Simulation summary

amorphous InZnO_x (In/Zn = 1/5), Zn atom (bonded to 4 O; 3.68 Å from the defect) at an O vacancy (charge 0; the missing O was bonded to 1 In and 4 Zn; nearest metals Zn at 1.7 Å, Zn at 1.7 Å, In at 2.3 Å, Zn at 2.3 Å and Zn at 2.4 Å) by r²SCAN (remark: such values missed their lab check; a learned potential made the glass; it may ionize in a larger cell) -> ⁶⁷Zn NQCC (C_Q) -19.6 MHz, EFG asymmetry parameter η 0.20
amorphous Si2N2O surface with 1.7 NH2/nm², 3.4 OH/nm² and 3.4 NH/nm², etch step (*NH)2(*O)Si(OH) + HCl(g) → (*NH)(*O)SiCl(OH) + *NH2 (HCl breaking the Si-N back bond), Si site with initial bond lengths Si-O 1.62, 1.66 Å and Si-N 1.70, 1.73 Å, breaking the 1.73 Å bond, 1.18 nm² cell by HSE06-D3(BJ)//r2SCAN+rVV10 (remark: one patch of a glass that a learned potential made; one site of one small amorphous model; the surface is metastable, as it has a lower form) -> theoretical band gap of the thin slab before the reaction step, including surface states 5.19 eV, HOMO level of the slab before the etch step (E_vac = 0) -6.25 eV, slab LUMO energy vs. vacuum before the reaction step -1.06 eV
HfF4(100) with one added HfF4 unit, reaction Hf(CH3)3* + F* → HfF(CH3)3(g) at the added Hf atom (originally bonded to 6 F), 1.52 nm² supercell by ωB97M-V//r2SCAN+rVV10 (remark: not checked against measurements) -> energy to desorb the etch product 1.75 eV
Si(100)-(2×1), with one Cl on each dimer atom, C atom (bonded to H and 2 N) of intact adsorbed imidazole, coverage 0.85 per nm² by r2SCAN ΔSCF on r2SCAN+rVV10 geometries (remark: not checked against measurements; a bond of the surface opens; less sure, as electrons probably drifted into a level that the hole pulls down) -> core-level C 1s binding-energy shift (relative to C bonded to H and 2 N in gaseous imidazole) 0.77 eV, final-state (screening) part of the C 1s shift (relative to C bonded to H and 2 N in gaseous imidazole) -2.31 eV
HfO2 (space group P42/nmc), Ta on Hf's site by DD-RSH-CAM (remark: this charge state isn't settled) -> nearest-neighbour Ta–O distance, charge state -3 2.09 angstrom, Ta off-site displacement, q = -3 0.50 angstrom
Mo_i in amorphous HfAl2O5, in the +2 charge state, mean over the most stable site of each cell by r²SCAN (remark: this method missed its lab check; a learned potential made the glass) -> separation of the molybdenum atom from its closest neighbor 2.12 angstrom
Ga vacancy containing extra H near the interface of amorphous Al2O3 on amorphous InGa3Zn2O8, at a depth of 2.2 Å in amorphous InGa3Zn2O8 from interface 1 by r²SCAN (remark: one site in one model; shallow levels aren't counted; the defect moves or rebonds away from this site; includes a wider rearrangement of the stack) -> stable charge state at the VBM of amorphous InGa3Zn2O8 2 e, thermodynamically stable charge state for E_F at the a-InGa3Zn2O8 CBM -2 e
a-InGaZnO4 at a low density of 4.75 g/cm³, O atom (neighbours Ga at 1.82 Å (which has 3 O), Ga at 1.89 Å (4 O), In at 2.22 Å (5 O); 2.98 Å from the defect) at an O vacancy (charge +2; the missing O was bonded to 1 Ga and 2 Zn; nearest metals Ga at 2.5 Å, Zn at 2.8 Å, Zn at 2.9 Å, In at 3.0 Å and Ga at 3.7 Å), broadening = 1 eV, energy calibrated to expt. ZnO peak by r2SCAN with half a core hole (remark: not checked against measurements; a learned potential made the glass) -> X-ray absorption cross-section σ at O K-edge peak 1 of 5 1.00 Mb, O K-edge XAS intensity at the top of peak 2 of 5 (as a cross section) 0.85 Mb, σ_abs at the 3rd of 5 O K-edge peaks 0.83 Mb, photoabsorption cross-section σ at O K-edge peak 4 of 5 0.90 Mb, photoabsorption cross-section σ at O K-edge peak 5 of 5 0.56 Mb
Ca/Si co-doped rocksalt GaN with 4.17% Ca and 4.17% Si on the cation sites, fully relaxed Ga44Ca2Si2N48 supercell, one special quasi-random structure by r2SCAN+rVV10 (remark: this method missed its lab check) -> E − E_wz 820.9 meV per formula unit
coherent epitaxial film of Al0.5Ga0.5N on the (0001) surface of GaN, Ga atom (bonded to 4 N at 1.95 to 1.97 Å; 1.0 Å into the GaN from the interface at the Ga face (0001) of GaN) in a stack by HSE (remark: one small model of the interface; the alloy is an ordered stand-in) -> Ga IAO charge (ground state) 0.85 e
pristine W(110), methoxo(methyl)bis(methylcyclopentadienyl)hafnium adsorbed on a full inhibitor layer of butylphosphonic acid (bound by BuPO3H2 → PC4H10O3* + ½ H2; 5.4 per nm²), less one molecule per cell,, surface cell area 1.48 nm² by transition-state theory on optB88-vdW//r2SCAN+rVV10 (remark: not checked against measurements; the reference layer relaxed to a lower form; with estimated vibrations) -> log10 of the rate coefficient for molecular desorption in s⁻¹ at 150 °C 9.8, log10 of the rate coefficient for molecular desorption in s⁻¹ at 250 °C 11.5, log10 of the rate coefficient for molecular desorption in s⁻¹ at 350 °C 12.6
Cl interstitial in 1:1:2 (In:Ga:Zn) amorphous In-Ga-Zn oxide, at a site where it rests at charge -1 as a chloride ion, with Cl bonded to Zn at 2.42 Å, Zn at 2.57 Å, Zn at 2.78 Å, In at 2.90 Å, Fermi level at the conduction band minimum, against ½Cl2 by HISS (remark: a learned potential made the glass; not checked against measurements; one site in one model) -> formation energy of the defect in the -1 charge state -0.85 eV
a-Ta2O5 with a surface OH coverage of 4.7 per nm², reaction O-[C4H12NSi]* + HfCl4 → O-HfCl3* + [C4H12NSi]Cl at a full inhibitor layer of bis(dimethylamino)dimethylsilane (bound by SiMe2(NMe2)2 + H* → SiC4H12N* + C2H7N; 3.1 per nm²), 1.27 nm² surface unit cell, gas-phase pressure of 10 Pa by transition-state theory on ωB97M-V//r2SCAN+rVV10 (remark: not checked against measurements; one patch of a glass that a learned potential made; the slab has a lower form; with estimated vibrations) -> log10(k/s⁻¹) from the adsorbed state at 250 °C -1.6
titanium-doped In2O3 (Ia-3) with [Ti_In] = 1.9×10²¹ cm⁻³ (6.25% of that sublattice), neutral dopant in a periodic supercell, site coordinated by 6 O, undoped r2SCAN lattice parameters, site symmetry 2, without SOC by HSE06 on r2SCAN geometries (remark: this method missed its lab check; another form is close in energy, and other methods may prefer it) -> Fermi level with the valence band maximum set to zero 4.158 eV, optical band gap widening 1.597 eV, electron optical effective mass 0.511 m_e, unscreened free-carrier plasma energy 2.27 eV
a-InGaZnO (In:Ga:Zn = 1:3:2), O atom (neighbours Ga at 1.84 Å (which has 4 O), Ga at 1.86 Å (5 O), Zn at 1.91 Å (5 O)), pristine, quenched model 3, 1 eV broadening, energies calibrated against the measured ZnO peak by r2SCAN with half a core hole (remark: not checked against measurements; a learned potential made the glass) -> X-ray absorption cross-section σ at O K-edge peak 1 of 3 1.04 Mb, O K-edge XAS intensity at the top of peak 2 of 3 (as a cross section) 0.89 Mb, σ_abs at the 3rd of 3 O K-edge peaks 0.51 Mb
the reaction CHC* → CH* + C* on Ru(0001) precovered with 5.9 I per nm², 1.02 nm² cell by optB88-vdW//rev-vdW-DF2 (remark: not checked against measurements) -> energy of reaction with all species adsorbed separately -0.30 eV